DFT results

With AM05, we obtain for Cs2Na2HfSe4 (C222, No. 21) a harmonic average of the effective mass of holes over crystal directions of 1.488 mₑ. Calculations on Al6Si5 (R-3c, No. 167) (under an applied pressure of 15 GPa) with PBEsol (remark: doubtful: the gap is so narrow that the bands may be inverted) yield a harmonic average of the effective mass of holes over crystal directions of 0.333 mₑ. With vdW-DF2, we obtain for SrZnO2 (R-3m) (+1% biaxial strain in the (10-10) plane) a harmonic average of the effective mass of holes over crystal directions of 1.473 mₑ, a strain energy Es of 1.700 meV atom⁻¹ and a mean in-plane stress σ∥ (positive = tensile) of 1.289 GPa. Calculations on Sr2SiO4 (I4/mmm, No. 139) with r²SCAN yield a harmonic average of the effective mass of holes over crystal directions of 1.116 mₑ.